Simulation summary

wurtzite GaN, Al-vacancy pair (Al_Ga–Va_Ga), charge -1, spin 1, about C1 symmetry, nucleus: Ga with 4 N at 1.92 to 1.96 Å, 1.92 Å from the atom with the most spin, the highest in isotropic coupling's size of 3 such
functional: HSE06 hybrid DFT
CQ(⁶⁹Ga): 11.5 MHz
EFG asymmetry (Vxx − Vyy)/Vzz: 0.73
spin-up minus spin-down electron count in the atom's Voronoi cell: -0.005 electrons
s-orbital spin population in the atom's PAW sphere: -0.006 electrons
integrated p spin density inside the atomic PAW sphere: -0.011 electrons
d contribution to the site's PAW-sphere spin magnetisation: 0.009 electrons

corundum (Al2O3), native O interstitial, spin-polarized, total moment 2 μB at charge state +2 and 1 μB at charge state +1
functional: DD-r²SCAN
remark: the same atoms are lower as another defect; the spin is unsure; the carrier changes its orbital on the way; from an extrapolated curve; such barriers missed their lab check, and real ones can be far lower
ΔEb for hole capture, q = +1 (classical, from potential energy curves along the configuration coordinate): 0.06 eV

the reaction Rh(C2H4)2(Cp)* → Rh(C2H4)(Cp)* + C2H4* on Si-terminated MnP-type RhSi(011) (axes b < a < c)
functional: harmonic transition-state theory on r²SCAN+rVV10//rev-vdW-DF2
remark: the same calculation in rev-vdW-DF2 missed its lab check on barriers
log10 of the forward rate constant in s⁻¹ at 200 °C: 8.3
log10 of the forward rate constant in s⁻¹ at 300 °C: 9.4
log10 of the forward rate constant in s⁻¹ at 400 °C: 10.2
log10 of the site-normalized backward rate constant in s⁻¹ at unit coverages, 300 °C: -6.8
log10 of the fraction of gas-phase collisions with the surface that lead to reaction at 300 °C: -0.1

gaseous methoxytrimethylsilane (SiMe3(OMe)), C atom (bonded to 3 H and O), isolated, in vacuum
functional: PBEsol ΔSCF on r²SCAN+rVV10 geometries
C 1s core ionization energy (vacuum-level reference, calibrated using one measured peak): 292.07 eV
C 1s core-level shift with respect to C bound to 4 H atoms in gaseous CH4: 1.23 eV

the reaction MoCp(CO)2* → MoCp(CO)* + CO* on Mo(110)
functional: r²SCAN+rVV10//rev-vdW-DF2
remark: this method puts whole depositions too far uphill; close to its periodic image, so may depend on the cell's size
ΔEr (each adsorbed species calculated separately): 0.76 eV

W in place of one Pt atom 4.0 Å below the Si-terminated PtSi(011) surface, axes b < a < c
functional: rev-vdW-DF2
height of W relative to the top atomic plane of the clean surface: -3.82 Å
off-centre displacement of the tungsten atom: 0.20 Å
W–Si nearest-neighbour distance: 2.44 Å
W–Pt nearest-neighbour distance: 2.90 Å
Bader charge on W: 0.26 e
greatest distance moved by a host atom: 0.16 Å

the reaction MoH* → Mo* + H* on Si-terminated Mo3Si(110)
functional: optB88-vdW//rev-vdW-DF2
remark: the same calculation in rev-vdW-DF2 missed its lab check
activation barrier relative to the adsorbed reactant: 0.48 eV

gaseous NbF5(C2H4), name: (ethylene)pentafluoroniobium
functional: ωB97M-V//ωB97X-D3(BJ)
remark: not checked against measurements
first vertical ionization energy: 11.71 eV
vertical electron affinity: 1.12 eV
adiabatic electron affinity (EA_a): 2.06 eV
vertical detachment energy of the anion: 2.94 eV

amorphous mixed oxide of indium, gallium and zinc in the atomic proportions 2:1:2, O atom (bonded to 2 In and 2 Zn at 2.03 to 2.25 Å), no defects, quench #4
functional: HSE06 on r²SCAN geometries
remark: such values missed their lab check; a learned potential made the glass; the sign means little, as η is near 1
¹⁷O quadrupolar coupling constant C_Q: 3.54 MHz

S at the Σ5 (310)[001] symmetric tilt grain boundary in fcc Cu, one solute atom per 0.81 nm²
functional: r2SCAN meta-GGA
remark: not checked against measurements
FS segregation energy with the solute staying at the site exposed by cleavage, substitutional site in bulk Cu as zero (negative = bound): -2.68 eV

a-Si3N4 with 4.3 NH2/nm² and 4.3 NH/nm², H2O adsorbed on a full inhibitor layer of CF3COOH (bound by CF3COOH + NH2* → C2O2F3* + NH3; 3.4 per nm²), at a gas pressure of 10 Pa, in a 1.16 nm² simulation cell
functional: transition-state theory on ωB97M-V//r²SCAN+rVV10
remark: r2SCAN+rVV10 missed its lab check on layers' densities and losses; one patch of a glass that a learned potential made; the slab has a lower form
log10 θ_mol,eq (fractional, non-reactive) at 250 °C: -5.9

Si4O5N2 (amorphous), reaction Si-N + HF → Si-F + H-N of one molecule with one Si-N bond, one bond selected for low ETS, r = 1.62 Å, θ(Si–N–Si) = 142°, nearest neighbors of attacked Si: 3 N and 1 O, of leaving N: 2 Si
functional: r²SCAN+rVV10
remark: barely checked against measurements; a learned potential made the glass; probably about 0.2 eV too low, to judge by coupled cluster on molecules; the highest of 3 saddles; the attacked bond doesn't fully break; a higher saddle may lie on the way
ΔE‡ (relative to the separated gas molecule and glass): -0.28 eV
ΔE‡ relative to the molecule's lowest minimum beside the bond: 0.30 eV

one Cr atom on free-standing graphene with a six-atom hole (one ring)
functional: RPBE on r²SCAN+rVV10 geometries
remark: the same calculation in r2SCAN+rVV10 missed its lab check
E_ads at the most favorable site, referenced to the isolated atom, positive for binding: 6.23 eV
lowest-energy-site energy with respect to an adatom on the pristine monolayer: -6.27 eV

NbBr* → Nb* + Br* on Si-terminated NbSi2(10-12)
functional: RPBE//rev-vdW-DF2
activation barrier relative to the adsorbed reactant: 1.20 eV

the gas-phase reaction Mo(NEt2)4 → Mo(NHEt)(NEt2)3 + C2H4
functional: r²SCAN-D4//PBE0-D3(BJ)
remark: not checked against measurements
Δ‡H at 298 K (one step): 260.1 kJ mol⁻¹

monoclinic ZrO2 (P21/c), W on Zr's site, with the pure elements as reservoirs
functional: HSE06 hybrid DFT
remark: a hybrid suits this metal reservoir poorly; not checked against measurements
defect formation energy with EF halfway between the VBM and CBM: 4.87 eV
preferred defect charge q with the electron chemical potential at mid-gap: 2 e
formation energy at the VBM for charge state +2: -0.40 eV
formation energy at the VBM for charge state +1: 2.57 eV
formation energy at the VBM for charge state 0: 6.12 eV
formation energy at the VBM for charge state -1: 11.27 eV